Relaxed structures from a DFT study of an ordered monolayer of the carboxylic acid C19H38O2 (R-COOH → RCOO* + H*, R = octadecyl, H* on a surface anion) on bare GaN(10-10)

They can include metastable forms, forms that only their symmetry keeps from distorting, and reference structures, such as a clean host or a free molecule. Many lattices were held, and may come from another functional. Learned potentials proposed many of the starting structures, and made any amorphous part.

A slab (38 C, 24 Ga, 76 H, 24 N and 4 O atoms), relaxed in rev-vdW-DF2 with the first 24 atoms held:
166
Lattice="8.3763 4.5474 0 -2.4687 4.5474 0 0 0 54" pbc="T T F"
N 0.464 2.475 1
N 3.256 3.991 1
N 6.048 5.507 1
Ga 1.319 0.9 1.248
Ga 4.111 2.416 1.248
Ga 6.903 3.932 1.248
Ga -1.228 2.262 1.797
Ga 1.564 3.777 1.797
Ga 4.356 5.293 1.797
N -2.155 3.97 1.881
N 0.637 5.486 1.881
N 3.429 7.002 1.881
N -0.935 1.723 3.729
N 1.857 3.239 3.729
N 4.649 4.754 3.729
Ga -0.011 0.02 3.779
Ga 2.781 1.536 3.779
Ga 5.573 3.052 3.779
Ga 0.163 3.03 4.622
Ga 2.955 4.546 4.622
N -0.769 4.747 4.649
Ga 5.747 6.062 4.622
N 2.023 6.263 4.649
N 4.815 7.778 4.649
Ga 1.39 0.757 6.519
Ga 4.182 2.28 6.508
N 0.451 2.47 6.484
Ga 6.986 3.8 6.516
N 3.262 3.999 6.487
N 6.047 5.514 6.509
Ga -1.232 2.285 7.449
Ga 1.547 3.791 7.386
Ga 4.35 5.305 7.421
N 0.634 5.514 7.421
N 3.417 7.023 7.445
N 6.198 8.542 7.449
N 1.855 3.217 9.213
Ga 0.063 0.042 9.343
Ga 2.727 1.482 9.3
N -0.921 1.726 9.323
Ga 5.587 3.039 9.279
N 4.646 4.739 9.314
Ga 2.913 4.521 10.12
Ga 0.15 3.132 10.16
N -0.761 4.758 10.221
Ga 5.749 6.069 10.198
N 2.031 6.238 10.167
N 4.826 7.771 10.173
H 1.898 6.52 11.149
H 4.639 8.048 11.15
O 2.905 3.768 11.904
O 6.243 5.529 11.955
O 0.789 2.905 12.055
C 1.89 3.297 12.554
O 4.27 6.265 12.778
C 5.443 5.895 12.945
H 4.084 2.46 13.752
H 7.981 4.992 13.779
C 2.08 3.261 14.048
H 2.287 4.307 14.337
C 6.109 5.943 14.302
H 6.519 6.97 14.359
C 3.268 2.391 14.495
H 1.144 2.942 14.53
H 0.481 5.88 14.532
H 6.839 3.921 14.612
C 7.237 4.953 14.596
H 5.32 5.888 15.07
H -1.091 4.238 15.571
H 3.186 6.298 15.597
H 4.216 3.86 15.749
H -0.062 1.778 15.867
C 3.812 2.835 15.854
C 7.902 5.3 15.933
C -1.837 4.35 16.384
C 2.434 6.461 16.393
H 2.987 2.909 16.59
H 2 5.466 16.617
H 6.117 7.889 16.555
H 7.129 5.35 16.726
H 6.069 3.43 17.4
H 0.673 3.662 17.353
H 4.914 5.812 17.419
H 1.798 1.267 17.467
C 3.126 7.006 17.642
C -1.128 4.824 17.654
C -0.058 3.86 18.163
C 4.178 6.056 18.21
H 4.839 2.681 18.421
H -0.522 2.881 18.395
H 0.59 0.442 18.452
H 3.699 5.093 18.478
H 2.462 3.171 19.125
H 1.167 5.345 19.15
H 6.695 5.406 19.179
H 5.399 7.572 19.155
C 0.685 4.379 19.394
C 4.917 6.612 19.425
C 1.736 3.408 19.93
C 5.969 5.653 19.98
H 1.253 2.446 20.188
H -0.046 4.605 20.196
H 5.487 4.694 20.25
H 4.187 6.859 20.222
H 0.117 0.439 20.936
H -1.169 2.613 20.919
H 4.264 2.73 20.887
H 2.976 4.903 20.887
C 2.49 3.942 21.147
C 6.722 6.203 21.19
C 3.539 2.973 21.69
C 7.77 5.237 21.738
H 3.053 2.013 21.953
H 1.765 4.184 21.95
H 7.283 4.279 22.008
H 5.998 6.453 21.991
H 4.779 4.471 22.643
H 3.599 6.846 22.649
H 0.638 2.191 22.68
H -0.546 4.565 22.696
C 0.15 1.234 22.949
C 4.293 3.511 22.905
C -1.272 4.812 23.497
C 2.872 7.09 23.451
H 3.568 3.755 23.708
H 2.386 6.13 23.713
H -0.573 1.483 23.751
H -1.76 3.854 23.762
H 2.437 1.763 24.447
H 6.579 4.041 24.405
H 5.4 6.418 24.422
H 1.254 4.137 24.471
C -0.521 5.353 24.712
C 3.623 7.629 24.667
C 4.669 6.661 25.219
C 0.522 4.384 25.266
H 1.22 1.056 25.51
H 5.364 3.327 25.466
H 0.031 3.426 25.528
H 4.182 5.702 25.479
H 1.754 5.884 26.224
H 7.198 6.002 26.216
H 5.899 8.162 26.178
H 3.044 3.717 26.269
C 5.411 7.203 26.44
C 1.262 4.927 26.488
C 6.453 6.237 27.002
C 2.301 3.96 27.054
H 5.966 5.275 27.25
H 4.677 7.45 27.233
H 1.81 3.001 27.309
H 0.528 5.178 27.278
H 0.587 0.99 28.041
H -0.71 3.183 27.988
H 3.521 5.455 28.029
H 4.81 3.259 28.092
C -1.202 2.225 28.239
C 3.026 4.501 28.287
C -0.172 1.246 28.8
C 4.055 3.521 28.851
H 6.427 7.012 29.018
H 2.281 4.747 29.067
H 7.726 4.851 29.112
H 3.574 2.582 29.17
H 0.355 1.663 29.673
H 4.585 3.941 29.721

A slab (38 C, 24 Ga, 76 H, 24 N and 4 O atoms), relaxed in rev-vdW-DF2 with the first 24 atoms held:
166
Lattice="-8.053 1.5158 0 -0.3234 -6.0632 0 0 0 54" pbc="T T F"
N -2.652 -5.104 1
N -7.912 -2.072 1
N -5.12 -0.557 1
Ga -7.057 -3.647 1.248
Ga -4.265 -2.131 1.248
Ga -1.473 -0.616 1.248
Ga -1.551 -3.802 1.797
Ga -6.812 -0.77 1.797
Ga -4.02 0.746 1.797
N -5.271 -3.609 1.881
N -2.479 -2.093 1.881
N -7.74 0.939 1.881
N -1.259 -4.341 3.729
N -6.519 -1.309 3.729
N -3.727 0.207 3.729
Ga -0.334 -6.043 3.779
Ga -5.595 -3.012 3.779
Ga -2.803 -1.496 3.779
Ga -2.953 -4.549 4.622
N -6.677 -4.348 4.649
N -3.885 -2.832 4.649
Ga -8.214 -1.517 4.622
N -1.093 -1.316 4.649
Ga -5.422 -0.001 4.622
N -2.661 -5.098 6.491
Ga -6.976 -3.784 6.511
Ga -4.192 -2.271 6.52
N -7.915 -2.072 6.488
Ga -1.405 -0.747 6.507
N -5.124 -0.551 6.506
Ga -4.352 -5.295 7.439
Ga -1.568 -3.775 7.399
N -5.294 -3.581 7.448
N -2.485 -2.057 7.428
Ga -6.822 -0.77 7.426
N -7.747 0.952 7.427
Ga -0.332 -6.043 9.247
N -1.258 -4.359 9.241
Ga -5.522 -3.002 9.344
Ga -2.848 -1.55 9.314
N -6.543 -1.322 9.315
N -3.722 0.194 9.305
N -1.075 -1.324 10.142
Ga -2.983 -4.481 10.164
N -6.684 -4.351 10.161
Ga -0.215 -3.042 10.169
N -3.865 -2.842 10.22
Ga -5.437 0.007 10.18
H -6.766 -4.039 11.142
H -1.275 -1.028 11.108
O -2.261 -5.232 11.927
O -0.81 -3.507 12.01
O -5.053 -0.227 12.012
O -6.161 -2.186 12.202
C -1.266 -4.621 12.458
C -5.26 -1.41 12.557
H -3.285 -1.588 13.243
H -8.101 0.285 13.18
H -4.308 -3.874 13.5
H -7.562 -3.363 13.55
C -0.565 -5.174 13.679
C -4.297 -1.722 13.669
C -0.335 -0.597 14.039
C -4.452 -3.102 14.279
H -1.371 -0.873 14.303
H -4.403 -0.929 14.434
H -0.93 -4.564 14.527
H -5.484 -3.232 14.653
H -6.407 0.881 14.898
H -7.203 -1.501 14.959
H -2.441 -3.08 15.058
H -3.28 -5.441 15.232
C -7.439 0.637 15.218
C -3.464 -3.3 15.421
C -7.457 -0.793 15.769
C -3.502 -4.697 16.022
H -7.675 1.338 16.042
H -0.429 -2.563 16.1
H -3.664 -2.553 16.214
H -4.529 -4.919 16.371
H -5.456 -0.774 16.6
H -1.499 -4.638 16.83
H -6.321 -3.145 16.812
C -6.487 -0.985 16.945
H -2.011 -0.952 16.994
C -2.525 -4.87 17.178
C -6.523 -2.378 17.584
H -6.705 -0.226 17.722
C -2.222 -0.204 17.784
H -2.751 -4.124 17.964
H -7.546 -2.582 17.956
H -3.243 -0.428 18.151
H -4.503 -2.344 18.365
H -0.203 -0.162 18.544
H -5.37 -4.707 18.613
C -5.526 -2.548 18.736
H -1.071 -2.523 18.771
C -1.223 -0.372 18.921
C -5.553 -3.936 19.387
H -5.726 -1.78 19.509
C -1.253 -1.759 19.552
H -1.745 -5.673 19.7
H -6.569 -4.135 19.78
H -2.269 -1.96 19.945
H -3.517 -3.91 20.126
H -7.271 -0.218 20.272
H -4.071 -0.202 20.4
C -4.534 -4.106 20.518
H -8.157 -2.565 20.551
C -0.232 -1.926 20.672
C -4.236 0.574 21.174
H -4.714 -3.334 21.292
C -0.265 -3.304 21.324
H -0.405 -1.15 21.444
H -5.246 0.383 21.585
H -1.277 -3.489 21.736
H -2.511 -5.479 21.877
H -6.271 -1.776 22.015
H -3.08 -1.758 22.188
H -7.169 -4.11 22.339
C -3.2 0.403 22.288
C -7.282 -1.952 22.432
C -3.23 -0.974 22.956
H -3.682 -4.879 23.058
C -7.32 -3.322 23.104
H -7.436 -1.164 23.196
H -4.237 -1.152 23.38
H -0.276 -5.01 23.524
H -1.174 -0.969 23.635
H -5.268 -3.311 23.782
H -2.07 -3.302 23.983
C -2.183 -1.14 24.06
H -5.846 0.425 24.135
C -6.277 -3.479 24.207
C -2.215 -2.509 24.742
H -2.328 -0.349 24.822
C -6.315 -4.843 24.893
H -6.423 -2.684 24.965
H -3.221 -2.679 25.171
H -7 1.053 25.318
H -0.158 -2.497 25.413
H -4.26 -4.827 25.564
H -1.038 -4.825 25.794
C -1.164 -2.663 25.843
H -4.842 -1.092 25.927
C -5.267 -4.996 25.994
C -1.195 -4.023 26.542
H -1.307 -1.865 26.597
C -4.975 -0.295 26.685
H -5.413 -4.2 26.75
H -2.202 -4.194 26.966
H -5.977 -0.458 27.126
H -7.198 -2.482 27.224
H -2.914 -0.29 27.326
H -7.766 1.242 27.647
C -8.204 -2.641 27.652
H -3.805 -2.629 27.723
C -3.912 -0.452 27.772
C -8.248 -3.995 28.361
H -0.301 -3.345 28.389
C -3.951 -1.818 28.456
H -4.042 0.349 28.525
H -1.172 -5.675 28.845
H -4.924 -1.989 28.947
H -7.471 -4.073 29.138
H -3.166 -1.915 29.222

A slab (38 C, 24 Ga, 76 H, 24 N and 4 O atoms), relaxed in rev-vdW-DF2 with the first 24 atoms held:
166
Lattice="8.3763 4.5474 0 -2.4687 4.5474 0 0 0 54" pbc="T T F"
N 0.464 2.475 1
N 3.256 3.991 1
N 6.048 5.507 1
Ga 1.319 0.9 1.248
Ga 4.111 2.416 1.248
Ga 6.903 3.932 1.248
Ga -1.228 2.262 1.797
Ga 1.564 3.777 1.797
Ga 4.356 5.293 1.797
N -2.155 3.97 1.881
N 0.637 5.486 1.881
N 3.429 7.002 1.881
N -0.935 1.723 3.729
N 1.857 3.239 3.729
N 4.649 4.754 3.729
Ga -0.011 0.02 3.779
Ga 2.781 1.536 3.779
Ga 5.573 3.052 3.779
Ga 0.163 3.03 4.622
Ga 2.955 4.546 4.622
N -0.769 4.747 4.649
Ga 5.747 6.062 4.622
N 2.023 6.263 4.649
N 4.815 7.778 4.649
Ga 1.398 0.764 6.517
Ga 4.176 2.276 6.516
N 0.472 2.484 6.486
Ga 6.976 3.798 6.506
N 3.253 3.999 6.509
N 6.037 5.506 6.486
Ga -1.234 2.282 7.389
Ga 1.548 3.796 7.443
Ga 4.354 5.307 7.427
N 0.627 5.519 7.446
N 3.417 7.024 7.445
N 6.197 8.535 7.418
N -0.924 1.712 9.218
Ga 0.058 0.035 9.293
Ga 2.717 1.489 9.339
Ga 5.578 3.034 9.28
N 1.847 3.234 9.314
N 4.673 4.754 9.323
Ga 0.083 3.106 10.145
Ga 2.948 4.551 10.189
N -0.79 4.749 10.217
Ga 5.794 6.088 10.156
N 2.018 6.25 10.168
N 4.831 7.756 10.172
H 1.886 6.558 11.144
H 4.646 8.026 11.148
O 6.537 5.613 11.903
O 0.049 2.348 11.988
O 3.133 3.853 11.953
C -0.705 1.418 12.414
O 3.723 5.909 12.671
C 3.351 4.746 12.902
H 5.961 8.719 13.164
C -0.243 0.604 13.596
H 2.73 2.193 13.787
H 0.673 1.06 14
H 6.085 4.801 14.198
C 3.003 4.276 14.298
H 1.935 4.548 14.414
C 3.163 2.787 14.612
H 4.238 2.527 14.656
C 7.07 4.933 14.679
H 4.837 7.357 14.899
H 3.557 4.902 15.016
H 6.998 5.84 15.308
C 4.908 8.257 15.541
H -0.115 4.847 15.637
H 1.383 2.654 15.823
C 2.466 2.448 15.933
H 5.954 8.302 15.903
H 5.388 3.638 16.393
C 0.183 5.562 16.431
H 1.256 5.372 16.626
H 2.819 3.143 16.722
C 6.438 3.561 16.737
H 3.975 5.953 16.767
H 6.589 4.407 17.438
H 0.771 0.915 17.496
H -0.733 3.123 17.475
C 4.156 6.785 17.475
C -0.624 5.277 17.699
H 5.213 6.682 17.789
C -0.452 3.862 18.252
H 2.194 6.791 18.393
H 2.131 1.461 18.481
H 0.617 3.677 18.47
H 3.104 4.459 18.549
C 3.247 6.608 18.689
C 3.365 5.219 19.312
H 6.941 6.01 19.306
H 6.028 8.367 19.296
H 3.485 7.38 19.448
C -1.282 3.614 19.513
H 4.422 5.024 19.579
C -1.145 2.201 20.081
H -0.081 1.995 20.308
H 2.306 2.867 20.346
H -0.988 4.348 20.291
H 1.43 5.226 20.287
C 2.486 5.012 20.544
C 2.597 3.603 21.122
H 6.206 4.374 21.136
H 5.326 6.741 21.11
H 2.763 5.751 21.322
C 6.388 6.522 21.337
H 3.657 3.385 21.357
C 6.503 5.11 21.91
H 0.685 3.599 22.14
H 7.564 4.89 22.141
H 6.686 7.256 22.112
H 1.568 1.236 22.156
C 1.746 3.381 22.371
C 1.866 1.966 22.935
H 4.594 5.122 22.932
H 2.978 7.296 22.969
H 2.041 4.112 23.149
H 2.929 1.749 23.158
C 5.653 4.895 23.163
C 5.755 3.483 23.74
H 5.955 5.628 23.937
H -0.036 1.952 23.97
H -1.62 4.138 23.969
H 4.345 7.8 23.968
C 1.027 1.735 24.191
C -1.316 4.865 24.748
H 3.85 3.514 24.768
H 2.223 5.683 24.815
H 1.327 2.463 24.97
C 4.908 3.281 24.997
H -0.252 4.648 24.963
C 2.535 6.42 25.582
H 5.218 4.017 25.765
H 7.635 4.852 25.798
H 3.593 6.186 25.809
H 6.019 7.036 25.78
C -2.147 4.628 26.009
H 3.1 1.918 26.611
H 1.46 4.084 26.647
C 6.353 7.754 26.556
H -0.956 2.975 26.739
H 0.632 0.803 26.79
C 1.688 6.226 26.84
C 1.774 4.814 27.419
H 2.831 4.572 27.647
H 5.294 5.39 27.565
H 2.003 6.958 27.61
H 4.491 7.77 27.66
C 5.554 7.516 27.838
H -0.131 4.842 28.439
C 5.651 6.08 28.353
H 0.715 2.449 28.504
H 6.713 5.823 28.522
H 5.905 8.213 28.624
C 0.925 4.613 28.674
C 1.033 3.201 29.246
H 1.23 5.349 29.441
H 2.073 2.966 29.527
H 3.787 6.078 29.488
C 4.855 5.847 29.636
H 4.928 4.801 29.976
H 0.405 3.073 30.142
H 5.223 6.491 30.452

A slab (19 C, 16 Ga, 38 H, 16 N and 2 O atoms), relaxed in rev-vdW-DF2 with the first 16 atoms held:
91
Lattice="5.5842 3.0316 0 -2.4687 4.5474 0 0 0 54" pbc="T T F"
N 0.464 2.475 1
N 3.256 3.991 1
Ga 1.319 0.9 1.248
Ga 4.111 2.416 1.248
Ga -1.228 2.262 1.797
Ga 1.564 3.777 1.797
N -2.155 3.97 1.881
N 0.637 5.486 1.881
N -0.935 1.723 3.729
N 1.857 3.239 3.729
Ga -0.011 0.02 3.779
Ga 2.781 1.536 3.779
Ga 0.163 3.03 4.622
Ga 2.955 4.546 4.622
N -0.769 4.747 4.649
N 2.023 6.263 4.649
Ga 1.397 0.769 6.512
Ga 4.182 2.272 6.519
N 0.473 2.487 6.493
N 3.241 3.986 6.498
Ga -1.236 2.28 7.384
Ga 1.552 3.795 7.448
N -2.158 3.998 7.417
N 0.613 5.509 7.454
N 4.656 4.739 9.219
Ga 0.383 6.094 9.341
Ga 3.064 7.55 9.285
N 1.859 3.229 9.362
Ga 0.119 3.012 10.141
Ga 2.939 4.663 10.126
N -0.763 4.725 10.18
N 2.031 6.282 10.211
H -0.928 5.022 11.152
O 0.116 2.205 11.951
O 3.612 4.312 11.971
C 4.786 4.452 12.43
H 1.986 6.308 12.861
H 0.66 0.399 13.596
C 5.16 3.638 13.647
C 1.878 6.898 13.789
H 3.275 2.603 13.866
H 1.72 4.148 14.222
H -0.559 1.258 14.532
H 3.395 5.874 14.946
C 2.306 6.08 15.002
C 1.552 4.758 15.131
H 0.463 4.959 15.166
H 1.475 2.007 15.62
H 2.163 6.674 15.926
H 3.052 3.8 16.364
C 1.956 3.969 16.376
C 1.245 2.626 16.508
H 0.148 2.787 16.493
H -1.283 4.434 17.005
H 1.757 4.58 17.278
H -0.168 0.65 17.846
H 2.722 1.713 17.797
C 1.623 1.86 17.773
C 0.93 0.504 17.888
H 3.999 5.342 18.393
H 1.382 2.473 18.662
H -0.082 4.154 19.212
C -1.181 4.291 19.162
H 2.62 6.097 19.2
C 3.719 5.962 19.267
H 3.696 3.221 19.792
H -1.448 4.905 20.044
H -0.429 2.06 20.63
H 2.291 3.962 20.565
C 4.056 5.213 20.554
C 3.39 3.843 20.654
H 0.929 5.65 21.214
H 3.762 5.83 21.425
H 1.965 1.837 21.941
C 3.712 3.111 21.955
C 3.062 1.734 22.06
H 4.812 3.006 22.052
H 0.601 3.552 22.654
H 3.393 3.733 22.814
H -0.849 4.287 23.344
C 0.892 5.57 23.379
C 0.246 4.191 23.486
H 1.989 5.473 23.501
H 0.201 1.459 24.091
H 3.019 1.655 24.221
C 0.52 3.491 24.817
H 4.351 5.226 24.84
C -0.136 2.114 24.912
H 1.613 3.396 24.957
H 0.162 4.132 25.644
H 0.103 1.611 25.862

A slab (19 C, 16 Ga, 38 H, 16 N and 2 O atoms), relaxed in rev-vdW-DF2 with the first 16 atoms held:
91
Lattice="0.3234 6.0632 0 -5.2608 3.0316 0 0 0 54" pbc="T T F"
N -4.797 5.507 1
N -2.005 7.022 1
Ga -3.942 3.932 1.248
Ga -1.15 5.448 1.248
Ga -1.228 2.262 1.797
Ga -3.697 6.809 1.797
N -2.155 3.97 1.881
N -4.624 8.518 1.881
N -0.935 1.723 3.729
N -3.404 6.27 3.729
Ga -0.011 0.02 3.779
Ga -2.48 4.567 3.779
N -3.561 3.231 4.649
N -0.769 4.747 4.649
Ga -5.098 6.062 4.622
Ga -2.306 7.578 4.622
Ga -3.867 3.798 6.513
Ga -1.072 5.309 6.515
N -4.794 5.516 6.493
N -2.013 7.022 6.496
Ga -1.24 2.289 7.393
N -2.178 4.004 7.439
Ga -3.706 6.82 7.438
N -4.625 8.538 7.428
N -0.922 1.71 9.224
Ga -2.411 4.584 9.325
Ga 0.278 6.031 9.293
N -3.407 6.262 9.354
Ga -2.605 1.555 10.116
N -3.556 3.225 10.146
Ga 0.078 3.097 10.154
N -0.763 4.762 10.233
H -3.702 3.524 11.12
O -5.128 5.104 11.921
O -2.034 1.38 11.977
C -0.813 1.328 12.368
H -1.632 4.943 12.836
H -4.541 8.823 13.031
C -0.466 0.303 13.422
C -1.297 5.431 13.769
H -2.153 6.026 14.135
H -0.079 0.839 14.309
H -2.488 2.971 14.269
H -0.107 3.739 14.421
C -0.93 4.374 14.808
C -2.132 3.501 15.173
H -2.967 4.161 15.484
H -0.539 4.861 15.723
H -3.175 7.242 15.744
H -1.049 1.805 15.986
C -1.866 2.49 16.287
C -2.779 7.735 16.653
H -3.903 2.358 16.996
H -1.495 3.02 17.186
H -4.156 5.376 17.178
H -1.722 5.994 17.385
C -2.521 6.681 17.728
C -3.762 5.867 18.089
H -4.562 6.552 18.432
H -5.143 3.508 18.616
H -2.126 7.172 18.639
H -2.706 4.124 18.817
C -3.505 4.81 19.162
C -4.745 3.998 19.526
H -0.282 1.652 19.872
H -0.532 4.658 20.055
H -3.107 5.3 20.072
H -3.682 2.258 20.252
C -4.484 2.941 20.598
C -0.135 5.152 20.963
H -0.938 5.832 21.311
H -1.484 2.759 21.523
H -4.089 3.432 21.508
H -4.323 6.451 21.687
C 0.137 4.1 22.037
C -1.092 3.277 22.42
H -1.9 3.959 22.751
H -4.721 7.629 22.94
H -2.103 6.966 23.013
H 0.007 1.581 23.187
C -0.81 2.253 23.518
C -2.023 1.411 23.911
H -2.832 2.078 24.27
H -0.425 2.777 24.414
H -3.011 5.055 24.502
H -0.578 5.77 24.62
C -1.387 6.431 24.985
C -2.601 5.589 25.375
H -3.408 6.221 25.781
H -1.306 0.878 25.879
H -2.348 4.837 26.139

A slab (19 C, 16 Ga, 38 H, 16 N and 2 O atoms), relaxed in rev-vdW-DF2 with the first 16 atoms held:
91
Lattice="5.5842 3.0316 0 -2.4687 4.5474 0 0 0 54" pbc="T T F"
N 0.464 2.475 1
N 3.256 3.991 1
Ga 1.319 0.9 1.248
Ga 4.111 2.416 1.248
Ga -1.228 2.262 1.797
Ga 1.564 3.777 1.797
N -2.155 3.97 1.881
N 0.637 5.486 1.881
N -0.935 1.723 3.729
N 1.857 3.239 3.729
Ga -0.011 0.02 3.779
Ga 2.781 1.536 3.779
Ga 0.163 3.03 4.622
Ga 2.955 4.546 4.622
N -0.769 4.747 4.649
N 2.023 6.263 4.649
Ga 1.397 0.766 6.511
N 0.471 2.485 6.493
N 3.24 3.984 6.5
Ga 1.713 6.817 6.519
Ga -1.237 2.278 7.387
Ga 1.548 3.792 7.449
N -2.158 3.995 7.417
N 0.612 5.506 7.453
N 4.655 4.735 9.224
Ga 0.379 6.088 9.34
Ga 3.065 7.547 9.284
N 1.854 3.223 9.367
Ga 2.931 4.665 10.122
Ga 0.121 2.997 10.161
N -0.759 4.713 10.186
N 2.025 6.285 10.21
H -0.933 5.034 11.149
O 0.147 2.099 11.949
O 3.596 4.343 11.967
C 4.796 4.341 12.38
H 1.334 6.371 12.789
H -1.977 4.33 13.102
C 5.163 3.335 13.45
C 4.042 2.339 13.737
H 3.131 2.893 14.027
H 0.53 4.347 14.13
H -0.11 0.859 14.356
H 2.81 5.287 14.518
C 1.913 5.862 14.816
C 0.75 4.901 15.066
H -0.161 5.493 15.29
H -0.585 2.563 15.569
H 2.176 6.375 15.763
H 1.845 3.251 15.942
C 0.99 3.904 16.199
C -0.235 3.044 16.504
H -1.069 3.697 16.827
H 4.029 3.659 16.909
H 1.292 4.448 17.115
H 0.847 1.324 17.247
C 0.007 1.974 17.566
C 4.363 4.141 17.848
H 3.523 4.79 18.163
H 3.057 1.702 18.262
H 0.343 2.455 18.505
H 2.978 6.975 18.602
C 4.602 3.072 18.914
C 3.381 2.198 19.198
H 2.533 2.842 19.503
H -0.372 4.295 19.653
H 4.929 3.557 19.854
H 2.015 5.054 19.977
C 1.163 5.694 20.279
C -0.049 4.811 20.579
H 1.567 0.902 20.879
H 4.303 5.365 21.083
H 1.486 6.2 21.209
H 1.079 3.146 21.374
C 0.221 3.779 21.673
C -0.976 2.884 21.994
H -1.845 3.515 22.267
H 3.405 3.466 22.529
H 0.545 4.3 22.595
H 0.19 1.277 22.85
C -0.691 1.891 23.121
C 3.719 4 23.447
H 2.845 4.607 23.754
H 2.494 1.542 23.978
H -0.399 2.449 24.032
H 2.426 6.912 24.225
C 4.034 2.98 24.543
C 2.848 2.077 24.875
H 1.999 2.664 25.261
H 4.363 3.515 25.453
H 0.638 5.871 25.636

A slab (38 C, 40 Ga, 76 H, 40 N and 4 O atoms), relaxed in rev-vdW-DF2 with the first 40 atoms held:
198
Lattice="-2.1454 10.6106 0 -8.053 1.5158 0 0 0 54" pbc="T T F"
N -2.328 0.959 1
N -7.589 3.991 1
N -4.797 5.507 1
N -2.005 7.022 1
N -7.266 10.054 1
Ga -6.734 2.416 1.248
Ga -3.942 3.932 1.248
Ga -1.15 5.448 1.248
Ga -6.411 8.479 1.248
Ga -3.619 9.995 1.248
Ga -1.228 2.262 1.797
Ga -6.489 5.293 1.797
Ga -3.697 6.809 1.797
Ga -8.957 9.841 1.797
Ga -6.165 11.357 1.797
N -4.948 2.455 1.881
N -2.155 3.97 1.881
N -7.416 7.002 1.881
N -4.624 8.518 1.881
N -9.885 11.549 1.881
N -0.935 1.723 3.729
N -6.196 4.754 3.729
N -3.404 6.27 3.729
N -8.665 9.302 3.729
N -5.873 10.818 3.729
Ga -0.011 0.02 3.779
Ga -5.272 3.052 3.779
Ga -2.48 4.567 3.779
Ga -7.74 7.599 3.779
Ga -4.948 9.115 3.779
Ga -2.63 1.514 4.622
N -6.354 1.715 4.649
N -3.561 3.231 4.649
Ga -7.89 4.546 4.622
Ga -5.098 6.062 4.622
N -8.822 6.263 4.649
Ga -2.306 7.578 4.622
N -6.03 7.778 4.649
N -3.238 9.294 4.649
Ga -7.567 10.609 4.622
N -2.328 0.962 6.484
Ga -6.653 2.277 6.52
Ga -3.878 3.803 6.51
N -7.57 4.002 6.502
N -4.82 5.509 6.5
Ga -9.113 6.82 6.523
N -2.006 7.018 6.485
Ga -6.339 8.328 6.525
Ga -3.545 9.856 6.51
N -7.266 10.058 6.505
Ga -4.022 0.777 7.397
Ga -1.229 2.288 7.382
N -2.18 3.986 7.41
Ga -3.716 6.828 7.391
N -4.633 8.551 7.431
Ga -8.972 9.837 7.406
N -9.899 11.557 7.428
N -4.956 2.491 7.456
Ga -6.502 5.324 7.475
N -7.431 7.034 7.459
N -0.916 1.71 9.217
N -3.405 6.257 9.224
Ga -8.014 1.542 9.291
Ga -5.312 3.031 9.345
Ga -2.415 4.582 9.273
Ga -4.996 9.04 9.314
N -8.664 9.264 9.315
N -5.845 10.803 9.298
N -6.193 4.753 9.406
Ga -7.703 7.535 9.423
Ga -7.634 10.725 9.948
Ga -2.604 1.553 10.091
Ga -2.343 7.569 10.117
N -3.232 9.286 10.148
N -6.357 1.704 10.205
N -3.546 3.22 10.154
Ga -7.993 4.622 10.16
Ga -5.093 6.171 10.191
N -8.856 6.266 10.215
N -6.02 7.787 10.26
H -3.676 3.522 11.13
H -3.405 9.538 11.131
O -2.102 1.119 11.917
O -8.181 3.782 12.007
O -4.147 5.613 11.956
O -2.381 7.055 11.989
C -3.042 6.045 12.438
C -0.972 1.436 12.465
H -9.454 11.54 12.641
H -8.642 6.349 12.703
H -6.543 2.282 13.454
C -7.325 1.513 13.578
C -2.459 5.343 13.645
C -0.631 0.693 13.729
H -2.915 4.34 13.704
C -8.977 6.772 13.665
H -8.549 7.788 13.719
H -7.648 10.058 13.699
H -6.821 4.99 13.798
H -3.579 10.578 13.939
H -2.823 5.893 14.536
H -0.592 1.409 14.568
C -7.74 10.632 14.643
H -7.007 11.46 14.568
H -6.364 6.419 14.73
H -5.01 3.57 14.842
C -7 5.514 14.755
C -8.478 5.916 14.836
H -5.77 8.687 14.822
H -1.834 8.878 14.808
C -9.145 11.215 14.753
H -1.037 3.479 14.887
H -9.236 11.779 15.702
C -5.14 4.08 15.817
H -4.438 4.934 15.809
H -8.663 6.443 15.793
C -5.94 9.23 15.773
C -7.377 9.738 15.822
H -5.248 10.095 15.758
H -3.189 2.067 15.885
C -6.573 4.611 15.92
H -8.072 8.876 15.862
H -7.267 3.75 15.988
H -4.012 7.251 15.957
H -2.615 3.443 16.836
H -7.533 10.297 16.766
C -3.321 2.591 16.854
C -4.755 3.123 16.95
H -6.689 5.159 16.876
C -4.168 7.796 16.911
H -3.458 8.645 16.891
H -1.363 0.583 16.963
H -5.46 2.27 16.967
H -6.305 7.475 16.98
C -5.597 8.326 16.952
H -2.273 5.778 17.08
C -1.505 1.122 17.921
H -0.803 1.978 17.895
H -4.883 3.64 17.922
H -5.755 8.882 17.897
H -3.645 0.792 18.019
C -2.941 1.648 17.999
C -2.412 6.329 18.031
H -1.692 7.17 17.998
H -4.555 6.039 18.111
C -3.834 6.88 18.084
H -9.753 11.244 18.056
H -8.567 5.82 18.189
H -7.042 2.034 18.975
H -3.08 2.176 18.963
H -3.98 7.434 19.031
C -9.894 11.792 19.009
C -8.698 6.38 19.136
H -7.983 7.224 19.088
H -3.979 9.954 19.112
C -3.275 10.807 19.081
H -2.787 4.566 19.227
C -2.07 5.41 19.201
H -7.97 9.763 19.161
H -6.795 4.35 19.297
H -1.267 0.737 20.039
C -8.098 10.329 20.105
H -7.384 11.174 20.05
C -6.913 4.926 20.236
H -6.198 5.769 20.164
H -2.212 5.958 20.153
H -2.185 8.511 20.214
C -9.526 10.874 20.176
C -8.337 5.473 20.311
H -6.206 8.266 20.28
H -5.019 2.898 20.39
H -0.999 3.113 20.354
H -5.589 9.699 21.11
H -9.66 11.423 21.129
C -6.311 8.866 21.206
C -5.121 3.473 21.332
H -4.394 4.305 21.26
H -8.469 6.031 21.258
C -7.729 9.43 21.286
C -6.537 4.041 21.423
H -4.372 6.838 21.418
H -8.454 8.595 21.352
H -3.21 1.428 21.47
H -7.262 3.207 21.5
H -7.84 10.002 22.228
C -4.502 7.457 22.321
H -3.765 8.276 22.268
C -3.331 2.008 22.401
H -2.58 2.815 22.386
H -6.64 4.621 22.361
C -5.926 8.006 22.41
C -4.746 2.575 22.511
H -6.643 7.169 22.504
H -5.475 1.747 22.58
H -3.091 1.34 23.244
H -4.248 6.833 23.193
H -6.035 8.606 23.332
H -4.846 3.148 23.451
